We ran r2SCAN on H_O in a stack of (010)-oriented m-ZrO2 between (001)-oriented TiN electrodes (1.8 Å from the terminating plane of the electrode at interface 1, local bonding 1 Ti + 2 Zr, density per area 9.2×10¹³ cm⁻²) (remark: one site in one model) and found that its number of electrons donated to the metal gate by the defect, Bader partitioning is 0.27, its length of the shortest bond formed by the H atom, with Ti is 1.95 Å and its net atomic charge of H from Bader analysis is -0.66 e.
When Pt solute at the (10-12)[1-210] symmetrical tilt grain boundary in hcp Ru (areal solute density 1/0.69 nm⁻²) is calculated with PBEsol (remark: the same calculation in r2SCAN missed its lab check), the solute segregation energy to the lowest-energy site from a substitutional site in bulk Ru (negative if bound) is -0.17 eV.
We ran r2SCAN-D4//ωB97X-D3(BJ) on the product complex for the gas-phase ligand-exchange reaction Nb(CH3)3Cl2 + AlH3 → NbH(CH3)3Cl + AlH2Cl (in the singlet electronic state) (remark: not checked against measurements) and found that its ΔH_298 with respect to the isolated reactants is -119.5 kJ mol⁻¹.
When an isolated pair of neutral P and Te atoms (lowest electronic state found, spin-unrestricted) is calculated with scalar-relativistic r2SCAN, the S² expectation value at an internuclear distance of 2 Å is 0.76 and the S² expectation value at an internuclear distance of 2.2 Å is 0.76.